When the Cu-Sn pair (Cu_i–Sn_Si) in quartz (SiO2) (space group P3221) (charge 0, spin 1/2, about C1 symmetry, nucleus: O with 2 Si at 1.61 to 1.62 Å, 3.2 Å from the atom with the most spin) is calculated with DD-PBE0 on HSE06 geometries (remark: this charge is never the stable one), the isotropic ¹⁷O hyperfine coupling a is -35.2 MHz, the axial ¹⁷O hyperfine coupling b (A∥ = a + 2b) is -3.74 MHz, the quadrupole coupling eQVzz/h of ¹⁷O is -5.72 MHz and the net spin on the atom (in its Voronoi cell) is 0.059 electrons.
We ran PBEsol on HSE06 geometries on the Si-Ga pair (Si_Zr–Ga_Zr) in monoclinic ZrO2 (charge 0, spin 1/2, about C1 symmetry, nucleus: O with 1 O at 2.13 Å and 3 Zr at 2.16 to 2.22 Å, with the most spin) (remark: a lower, rearranged state exists) and found that its isotropic ¹⁷O hyperfine coupling a is -56.8 MHz, its axial ¹⁷O hyperfine coupling b (A∥ = a + 2b) is -76.7 MHz, its quadrupole coupling eQVzz/h of ¹⁷O is -6.34 MHz and its net spin on the atom (in its Voronoi cell) is 0.489 electrons.
We ran r2SCAN on HSE06 geometries on the W-Sn pair (W_Hf–Sn_Hf) in monoclinic HfO2 (charge -2, spin 1, about C1 symmetry, nucleus: O with 2 Hf at 2.05 to 2.09 Å and 1 W at 2.08 Å, 2.08 Å from the atom with the most spin) (remark: in a test radical the isotropic part was over 25% off the all-electron value) and found that its isotropic ¹⁷O hyperfine coupling a is -2.25 MHz and its axial ¹⁷O hyperfine coupling b (A∥ = a + 2b) is -2.63 MHz.
We ran r2SCAN on HSE06 geometries on Hf on Al's site next to Hf on Al's site in alpha-Al2O3 (space group R-3c) (charge 0, spin 1, about Ci symmetry, nucleus: O with 3 Al at 1.83 to 1.98 Å and 1 Hf at 2.08 Å, 2.08 Å from the atom with the most spin, mean of 2 alike) (remark: the ground state is unsure; in a test radical the isotropic part was over 25% off the all-electron value) and found that its isotropic ¹⁷O hyperfine coupling a is -5.60 MHz and its axial ¹⁷O hyperfine coupling b (A∥ = a + 2b) is -1.15 MHz.
We ran PBEsol on HSE06 geometries on the Sc-Al pair (Sc_Hf–Al_Hf) in ordered Hf0.5Zr0.5O2 (space group Pc) (polar orthorhombic phase, Hf and Zr in alternate (001) planes, charge -1, spin 1/2, about C1 symmetry, nucleus: O with 1 Al at 1.99 Å, 1 Hf at 2.05 Å and 1 Zr at 2.19 Å, 2.33 Å from the atom with the most spin) (remark: this charge is never the stable one) and found that its isotropic ¹⁷O hyperfine coupling a is -32.2 MHz, its axial ¹⁷O hyperfine coupling b (A∥ = a + 2b) is -38.3 MHz, its quadrupole coupling eQVzz/h of ¹⁷O is -2.97 MHz and its net spin on the atom (in its Voronoi cell) is 0.245 electrons.
We ran DD-PBE0 on HSE06 geometries on the Zr-Li pair (Zr_Ga–Li_Ga) in monoclinic Ga2O3 (charge 0, spin 1/2, on the Ga site with 4 O at a mean 1.84 Å and the Ga site with 6 O at a mean 2.00 Å, about C1 symmetry, nucleus: O with 3 Ga at 1.85 to 2.00 Å, 2.49 Å from the atom with the most spin) and found that its isotropic ¹⁷O hyperfine coupling a is -34.4 MHz, its axial ¹⁷O hyperfine coupling b (A∥ = a + 2b) is -22.6 MHz, its quadrupole coupling eQVzz/h of ¹⁷O is 3.48 MHz and its net spin on the atom (in its Voronoi cell) is 0.127 electrons.